K3LiCr2Cl9 (space group P-3m1, no. 164) | r²SCAN+U | TCW 216 K
BiCrS2 (space group R-3m, no. 166) | r2SCAN meta-GGA | ΔEf -0.76 eV/atom
La6Mg5Bi (space group Cmmm, no. 65) | r2SCAN meta-GGA | cell volume per atom 31.7 Å^3/atom
RbNa2Mn3(P2O7)2Cl (space group C2/c, no. 15) | r²SCAN+U | dNN(P–O) 1.51 Å | dNN(Mn–O) 2.03 Å | dNN(Na–O) 2.33 Å | dNN(Mn–Cl) 2.56 Å | dNN(Rb–O) 3.13 Å